1. SrPt2Al9 (P6/mmm): TPSS average DOS within approximately ±0.4 eV of the Fermi level 0.377 states/eV per atom
2. intermetallic TaRhAuMn (#119): DFT-r2SCAN average DOS within approximately ±0.4 eV of the Fermi level 0.498 states/eV per atom, maximum zone-centre phonon frequency ω_max of the modelled cell 214.3 cm^-1, largest atomic spin magnetic moment 3.662 Bohr magnetons
3. Ge3 Nb4 Se4 Si1 (#121): r2SCAN+D3(BJ) average DOS within approximately ±0.4 eV of the Fermi level 0.422 states/eV per atom, maximum zone-centre phonon frequency ω_max of the modelled cell 413.5 cm^-1
4. intermetallic La₂Co₂RhNi (#12): HSE12s (remark: doubtful: it relaxed to a cell whose proportions differ from the given one's by over 8%) average DOS within approximately ±0.4 eV of the Fermi level 0.479 states/eV per atom, spin polarization P close to the Fermi level 12.31 %, largest atomic spin magnetic moment 2.372 Bohr magnetons